Simulation summary

Crystal; Space group; Case; Theory; Result
LiIrAsP(0001); P63mc, No. 186; -; r2SCAN meta-GGA; surface energy γ 0.88 J m⁻²
TiAl2Si; P42/mmc; (113) surface; r2SCAN meta-GGA; surface energy γ 1.47 J m⁻²
Pb3SiO5; P21, No. 4; -; r2SCAN meta-GGA; net magnetization 0.00 μB/atom
GeW2TeSe4; P3, No. 143; -; r2SCAN meta-GGA; "theoretical density 7.09 g/cm^3; E_coh 4.47 eV atom⁻¹"
ZnInGaP4H4; P-421m, No. 113; -; HSE06 with spin-orbit coupling where it matters, averaged at 300 K, over all directions; ⟨m_h*⟩ (HSE06) 0.73 mₑ
Zr3C2Te; R-3m, No. 166; -; r2SCAN meta-GGA; V/N 16.4 Å³/atom
Ga5O7; Pc, No. 7; -; r2SCAN meta-GGA; E_f -1.96 eV atom⁻¹
Rh2Si3Te3; Pc, No. 7; -; r2SCAN+rVV10; "theoretical density 6.62 g/cm^3; decomposition energy ΔE_d (compound minus competing phases) 168 meV/atom; E_coh 4.49 eV atom⁻¹"